Sr3Ge2O7 (space group I4/mmm) (under uniaxial strain of -1.5% in the [110] direction) was studied in DFT (r2SCAN), where its mean lateral strain ε_lat equals 0.306 %.
UIr3B2 (space group P6/mmm) (under uniaxial strain of +1% in the [0001] direction) was studied in DFT-PBEsol, where its mean lateral strain ε_lat equals -0.339 %.
Within r2SCAN+D3(BJ), SnPt2S2Se4 (space group P3m1) (-2.4% uniaxial strain along [1-100]) is found to have a mean lateral strain ε_lat of 1.034 %.
LuCuO2 (space group R-3m) (-1.6% uniaxial strain along [1-100]) was studied in hybrid DFT (HSE06), where its mean lateral strain ε_lat equals 0.371 %.
TiCo2As2 (space group P-3m1) (under uniaxial strain of +1% in the [1-100] direction) was studied in DFT (r2SCAN), where its mean lateral strain ε_lat equals -0.358 %.
Within DFT (r2SCAN), PdIn2Br4Cl2 (space group I4/mmm) (under uniaxial strain of -0.5% in the [001] direction) is found to have a mean lateral strain ε_lat of 0.167 %.
Within hybrid DFT (HSE06), CsBe4As3 (space group P4/mmm) (under uniaxial strain of +3% in the [001] direction) is found to have a mean lateral strain ε_lat of -0.390 %.
Within DFT (r2SCAN), CaRh3Ge2 (space group P6/mmm) (under uniaxial strain of -1% in the [0001] direction) is found to have a mean lateral strain ε_lat of 0.375 %.
Within DFT (r2SCAN), V5Cr3 (space group P4/mmm) (under uniaxial strain of +1% in the [110] direction) is found to have a mean lateral strain ε_lat of -0.507 %.
Ni2B (space group I4/mcm) (under uniaxial strain of +1% in the [001] direction) was studied in DFT (r2SCAN), where its mean lateral strain ε_lat equals -0.270 %.
Within DFT (r2SCAN), Hg3Zn3Se4Te2 (space group P3m1) (-3% uniaxial strain along [0001]) is found to have a mean lateral strain ε_lat of 0.936 %.
Within DFT (r2SCAN), Ag8In3Sn (space group R3m) (under uniaxial strain of +1% in the [0001] direction) is found to have a mean lateral strain ε_lat of -0.324 %.
Within rVV10, C32H16B2Co2O8 (space group P-1) (under uniaxial strain of +2.4% in the [100] direction) is found to have a mean lateral strain ε_lat of -0.871 %.
Within DFT-PBEsol, TmCuGe (space group P63mc) (under uniaxial strain of +1.2% in the [11-20] direction) is found to have a mean lateral strain ε_lat of -0.550 %.
Within DFT (r2SCAN), Ti3MoAl2 (space group P-3m1) (under uniaxial strain of +1.5% in the [0001] direction) is found to have a mean lateral strain ε_lat of -0.280 %.
Within hybrid DFT (HSE06), Ga2Al2PAs3 (space group P3m1) (under uniaxial strain of +2% in the [0001] direction) is found to have a mean lateral strain ε_lat of -0.331 %.
LiBSe2 (space group I-42d) (-0.5% uniaxial strain along [001]) was studied in hybrid DFT (HSE06), where its mean lateral strain ε_lat equals 0.185 %.
Mn3P (space group I-4) (under uniaxial strain of +0.8% in the [001] direction) was studied in DFT-PBEsol, where its mean lateral strain ε_lat equals -0.231 %.
Cd2Zn3S3Se2 (space group R3m) (+1.6% uniaxial strain along [0001]) was studied in DFT-PBEsol, where its mean lateral strain ε_lat equals -0.462 %.
LaScAl2O6 (space group P-3m1) (under uniaxial strain of +0.5% in the [11-20] direction) was studied in DFT (r2SCAN), where its mean lateral strain ε_lat equals -0.182 %.
CrAl3 (space group I4/mmm) (under uniaxial strain of -2% in the [001] direction) was studied in DFT-PBEsol (remark: not the ground state), where its mean lateral strain ε_lat equals 0.492 %.
NaSn2As2 (space group R-3m) (under uniaxial strain of -1.5% in the [1-100] direction) was studied in DFT-PBEsol, where its mean lateral strain ε_lat equals 0.474 %.
Hf2WS2Se4 (space group P3m1) (under uniaxial strain of -1.2% in the [1-100] direction) was studied in rev-vdW-DF2, where its mean lateral strain ε_lat equals 0.315 %.
Within DFT (r2SCAN), Pt2In3 (space group P-3m1) (under uniaxial strain of -1% in the [11-20] direction) is found to have a mean lateral strain ε_lat of 0.365 %.